{"formula": "AuPd2Ba", "sg": "R-3m, #166", "xc": "r2SCAN meta-GGA", "interband imaginary permittivity ε″ at 0.5 eV": 32, "interband imaginary permittivity ε″ at 0.75 eV": 21, "interband imaginary permittivity ε″ at 1 eV": 14, "interband imaginary permittivity ε″ at 1.25 eV": 24, "interband imaginary permittivity ε″ at 1.5 eV": 24, "interband imaginary permittivity ε″ at 2 eV": 19}
{"formula": "PtLaGeO", "sg": "P4/nmm, #129", "xc": "r2SCAN meta-GGA", "C_abs/V of a small sphere in water (400–700 nm) [μm²/μm³]": 16, "C_abs/V of a small sphere in water (700–1350 nm) [μm²/μm³]": 12}
{"formula": "PtNiFeV", "sg": "I-4m2, #119", "xc": "r2SCAN meta-GGA", "modulus of rigidity (G) [GPa]": 93.3, "Young modulus [GPa]": 241, "Poisson's coefficient ν": 0.29, "crystal density [g/cm^3]": 11.7, "bulk modulus (K) [GPa]": 196, "elastic anisotropy (universal index)": 0.89}
{"formula": "NiPd2Al3", "sg": "P4/mmm", "xc": "r2SCAN meta-GGA", "Ni 3d projected DOS at the Fermi level (states/eV per Ni atom)": 0.43, "Pd 4d projected DOS at the Fermi level (states/eV per Pd atom)": 0.20, "Al 3p projected DOS at the Fermi level (states/eV per Al atom)": 0.27}